Simulation summary

r2SCAN+rVV10 run on GdAuS₂ [R3̄m] finished: formation energy = -1.4 eV/atom
DFT-r2SCAN run on PtCu₅Au₂ [I4/mmm] finished: formation energy = -0.1 eV/atom
DFT-r2SCAN run on Hf₂Fe₃Ru [P6₃/mmc] finished: formation energy = -0.3 eV/atom
DFT-r2SCAN run on Ti₂CoIn [P4/mmm] finished: formation energy = -0.3 eV/atom